First-principles data

tetragonal Zr<sub>2</sub>Nb (space group No. 129) / r2SCAN / mass density 7.08 g cm⁻³ / energy above the lowest-energy combination of other phases 65 meV per atom / cohesive energy 5.87 eV/atom / electronic density of states at the Fermi level N(E<sub>F</sub>) 1.40 per eV per atom
YCuSn2 (space group P4/nmm) / r2SCAN / mass density 7.22 g cm⁻³ / energy above the lowest-energy combination of other phases 32 meV per atom / cohesive energy 4.11 eV/atom / electronic density of states at the Fermi level N(E<sub>F</sub>) 0.45 per eV per atom
monoclinic Ga<sub>8</sub>O<sub>5</sub>(BO<sub>4</sub>)(BO<sub>3</sub>)<sub>3</sub> (space group No. 8) / r2SCAN / mass density 4.35 g cm⁻³ / energy above the lowest-energy combination of other phases 31 meV per atom / cohesive energy 5.51 eV/atom
monoclinic Ca<sub>2</sub>MnTaO<sub>6</sub> (space group No. 11) / r2SCAN / mass density 5.82 g cm⁻³ / energy above the lowest-energy combination of other phases 15 meV per atom / cohesive energy 6.27 eV/atom [lab value: CaMn0.5Ta0.5O3 (alloy, orthorhombic perovskite, Pnma): density 5.811 g/cm³ (X-ray density)]
monoclinic Mg<sub>2</sub>Cd<sub>2</sub>Te<sub>3</sub>Se (space group No. 5) / r2SCAN+rVV10 / mass density 4.75 g cm⁻³ / energy above the lowest-energy combination of other phases 42 meV per atom / cohesive energy 2.91 eV/atom
YNi5Ga7 (space group Imm2) / r2SCAN / mass density 8.05 g cm⁻³ / energy above the lowest-energy combination of other phases 42 meV per atom / cohesive energy 4.10 eV/atom / electronic density of states at the Fermi level N(E<sub>F</sub>) 0.35 per eV per atom
cubic CuSe<sub>2</sub> / r2SCAN / mass density 6.38 g cm⁻³ / energy above the lowest-energy combination of other phases 9 meV per atom / cohesive energy 3.11 eV/atom / electronic density of states at the Fermi level N(E<sub>F</sub>) 0.57 per eV per atom
hexagonal CaGaGe (space group No. 194) / r2SCAN / mass density 4.56 g cm⁻³ / energy above the lowest-energy combination of other phases -22 meV per atom / cohesive energy 3.55 eV/atom / electronic density of states at the Fermi level N(E<sub>F</sub>) 0.24 per eV per atom
monoclinic BiMo<sub>2</sub>O<sub>7</sub>(O<sub>3</sub>) (space group No. 11) / r2SCAN+rVV10 / mass density 5.10 g cm⁻³ / energy above the lowest-energy combination of other phases 133 meV per atom / cohesive energy 4.79 eV/atom
tetragonal Y<sub>2</sub>SiS (space group No. 141) / r2SCAN+rVV10 / mass density 4.29 g cm⁻³ / energy above the lowest-energy combination of other phases 22 meV per atom / cohesive energy 5.79 eV/atom / electronic density of states at the Fermi level N(E<sub>F</sub>) 0.16 per eV per atom
orthorhombic CaP<sub>2</sub> (space group No. 33) / r2SCAN / mass density 2.25 g cm⁻³ / energy above the lowest-energy combination of other phases 163 meV per atom / cohesive energy 3.74 eV/atom
cubic LaNiSb (space group No. 216) / r2SCAN / mass density 7.37 g cm⁻³ / energy above the lowest-energy combination of other phases 88 meV per atom / cohesive energy 4.64 eV/atom
orthorhombic SrSbF<sub>5</sub> (space group No. 57) / r2SCAN / mass density 4.67 g cm⁻³ / energy above the lowest-energy combination of other phases -32 meV per atom / cohesive energy 4.52 eV/atom
orthorhombic PaMnSi (space group No. 62) / r2SCAN / mass density 9.65 g cm⁻³ / energy above the lowest-energy combination of other phases -14 meV per atom / cohesive energy 5.22 eV/atom / electronic density of states at the Fermi level N(E<sub>F</sub>) 0.82 per eV per atom
CuFeO3 (space group R-3) / r2SCAN+U / mass density 5.69 g cm⁻³ / energy above the lowest-energy combination of other phases 79 meV per atom
D024 ZrPd<sub>3</sub> / r2SCAN / mass density 10.64 g cm⁻³ / energy above the lowest-energy combination of other phases -140 meV per atom / cohesive energy 5.34 eV/atom / electronic density of states at the Fermi level N(E<sub>F</sub>) 0.19 per eV per atom
orthorhombic ScGaTe<sub>3</sub> (space group No. 36) / r2SCAN+rVV10 / mass density 5.31 g cm⁻³ / energy above the lowest-energy combination of other phases 19 meV per atom / cohesive energy 3.85 eV/atom
rhombohedral Ca<sub>3</sub>MgO<sub>4</sub> (space group No. 166) / r2SCAN / mass density 3.43 g cm⁻³ / energy above the lowest-energy combination of other phases 67 meV per atom / cohesive energy 5.51 eV/atom
hexagonal Nb<sub>3</sub>S<sub>4</sub> (space group No. 176) / r2SCAN / mass density 4.95 g cm⁻³ / energy above the lowest-energy combination of other phases -21 meV per atom / cohesive energy 5.75 eV/atom / electronic density of states at the Fermi level N(E<sub>F</sub>) 0.48 per eV per atom
LuAgGe (space group P-62m) / r2SCAN / mass density 10.04 g cm⁻³ / energy above the lowest-energy combination of other phases -57 meV per atom / cohesive energy 4.33 eV/atom / electronic density of states at the Fermi level N(E<sub>F</sub>) 0.10 per eV per atom
orthorhombic Pr<sub>2</sub>CoC (space group No. 63) / r2SCAN / mass density 6.78 g cm⁻³ / energy above the lowest-energy combination of other phases 212 meV per atom / electronic density of states at the Fermi level N(E<sub>F</sub>) 0.58 per eV per atom
monoclinic Ca<sub>3</sub>RuO<sub>6</sub> (space group No. 14) / r2SCAN / mass density 4.18 g cm⁻³ / energy above the lowest-energy combination of other phases 7 meV per atom / cohesive energy 5.36 eV/atom
anti-Ruddlesden–Popper Ca<sub>4</sub>As<sub>2</sub>O / r2SCAN+rVV10 / mass density 3.46 g cm⁻³ / energy above the lowest-energy combination of other phases -54 meV per atom / cohesive energy 4.53 eV/atom
rhombohedral MgZnTeSe (space group No. 160) / r2SCAN+rVV10 / mass density 4.51 g cm⁻³ / energy above the lowest-energy combination of other phases 38 meV per atom / cohesive energy 3.14 eV/atom
orthorhombic CaAuTl (space group No. 62) / r2SCAN / mass density 9.88 g cm⁻³ / energy above the lowest-energy combination of other phases 10 meV per atom / cohesive energy 3.13 eV/atom / electronic density of states at the Fermi level N(E<sub>F</sub>) 0.49 per eV per atom
orthorhombic ScCoSi (space group No. 62) / LDA / mass density 5.31 g cm⁻³ / energy above the lowest-energy combination of other phases -70 meV per atom / electronic density of states at the Fermi level N(E<sub>F</sub>) 0.51 per eV per atom
HfMoN (space group P4/nmm) / r2SCAN / mass density 12.15 g cm⁻³ / energy above the lowest-energy combination of other phases 35 meV per atom / cohesive energy 6.87 eV/atom / electronic density of states at the Fermi level N(E<sub>F</sub>) 0.35 per eV per atom
orthorhombic Fe<sub>5</sub>Co<sub>6</sub>Al (space group No. 71) / r2SCAN / mass density 7.97 g cm⁻³ / energy above the lowest-energy combination of other phases 1 meV per atom / cohesive energy 4.89 eV/atom / electronic density of states at the Fermi level N(E<sub>F</sub>) 0.19 per eV per atom
CsK(OH)2 (space group P21) / r2SCAN+rVV10 / mass density 3.61 g cm⁻³ / energy above the lowest-energy combination of other phases 17 meV per atom / cohesive energy 3.47 eV/atom
hexagonal CaPt<sub>3</sub>Al<sub>2</sub> (space group No. 191) / r2SCAN / mass density 10.67 g cm⁻³ / energy above the lowest-energy combination of other phases 9 meV per atom / cohesive energy 5.50 eV/atom / electronic density of states at the Fermi level N(E<sub>F</sub>) 0.21 per eV per atom
tetragonal ScCo<sub>2</sub>B<sub>2</sub> (space group No. 139) / r2SCAN / mass density 6.07 g cm⁻³ / cohesive energy 5.73 eV/atom / electronic density of states at the Fermi level N(E<sub>F</sub>) 0.363 per eV per atom
orthorhombic Ca<sub>2</sub>SnO<sub>4</sub> (space group No. 55) / r2SCAN / mass density 4.79 g cm⁻³ / energy above the lowest-energy combination of other phases -26 meV per atom / cohesive energy 5.42 eV/atom